First-principles data

Within r2SCAN meta-GGA, LiN<sub>3</sub>Si<sub>2</sub> in Cc, #9 is found to have a formation energy from the elements of -1.26 eV per atom. Ag3RuS8 in P21/c was studied in optB86b-vdW, where its formation energy from the elements equals -0.19 eV per atom.